Calculated properties

Compound  Symmetry  Functional  Field gradient Vzz (La) [×10²¹ V/m²]  Field gradient's asymmetry (La)  Quadrupole coupling size (La) [MHz]  Highest NQR line (La) [MHz]  Field gradient Vzz (Rh) [×10²¹ V/m²]  Field gradient's asymmetry (Rh)
Pt6RhLa2B  R-3m, #166  DFT (r2SCAN)  5.16  0.00  25.7  5.51  -8.50  0.00